DFT (PBE) predicts that PbSi2N4 (space group I-42d, no. 122) has a length of lattice vector a of 6.916 angstrom and a lattice constant c of 7.052 angstrom.
rev-vdW-DF2 predicts that Pb_{Sb} in Ge2InSbSe5 (space group P3m1, no. 156) (1 in every 4 substituted) has a length of lattice vector a of 3.976 angstrom, a lattice constant c of 16.51 angstrom, a mean dopant-site bond length (CN = 6) of 2.995 angstrom and a per-atom volume change ΔV/V0 of 0.738 %.
DFT (PBEsol) gives Pt_{Fe} in CsCl-type FeCo (1 in every 16 substituted) a length of lattice vector a of 2.809 angstrom, a mean dopant-site bond length (CN = 8) of 2.532 angstrom and a per-atom volume change ΔV/V0 of 1.200 %.
r2SCAN meta-GGA gives TaMgN2 (space group P4/mmm, no. 123) a length of lattice vector a of 3.091 angstrom, a lattice constant c of 4.256 angstrom, a crystallographic density Dx of 9.528 g/cm^3, an avg. NN distance rNN of 2.128 angstrom and a shortest interatomic distance d_min of 2.128 angstrom.